With vdW-DF3-opt1, we obtain for rhombohedral Zn$_4$S$_3$Te (R3m) an E$_{form}$ of -0.71 eV per atom. With DFT-LDA, we obtain for BiSbAlS4Br (Cm) an atomic volume of 22.0 Å³/atom. Calculations on orthorhombic NaYSeTe (I2$_1$2$_1$2$_1$) ((001) in-plane biaxial strain of +0.8%) with r2SCAN meta-GGA yield a computed bandgap of 2.58 eV. With BEEF-vdW, we obtain for orthorhombic W$_3$TiC$_4$ (tungsten titanium carbide) (Pmm2) an E$_{form}$ of -0.16 eV per atom. With GGA-PBEsol, we obtain for rhombohedral Sr-Ni-Au-Zn compound SrNiAuZn (R3m) a near-Fermi-level density of states (DOS, window half-width ≈ 0.2 eV) of 0.456 states/eV per atom and a mean magnitude of the group velocity on the Fermi surface of 5.404 10⁵ m/s. With vdW-DF, we obtain for Ca2ZrFeO6 (Fm-3m) a total magnetic moment per atom of 0.20 μB per atom. With r2SCAN+D3(BJ), we obtain for tetragonal Pd$_4$ZnGaP (palladium zinc gallium phosphide) (P4/mmm) (remark: doubtful) a near-Fermi-level density of states (DOS, window half-width ≈ 0.2 eV) of 0.551 states/eV per atom. With GGA-PBEsol, we obtain for HfNi5Al4 (P4/mmm) an atomic volume of 12.4 Å³/atom.